Computed values

SiMe3F adsorbed on bare C54-TiSi2(001), coverage 0.64 per nm², reacted: split into SiC3H9 (on Si and Ti) and F (on Ti), 1 Si-F bond opened | rev-vdW-DF2 (remark: not checked against measurements; the thin slab distorts; the surface is metastable, as it has a lower form; other products may be lower) | adsorption energy with surface reaction, referenced to the gas-phase molecule (exothermic negative) -1.32 eV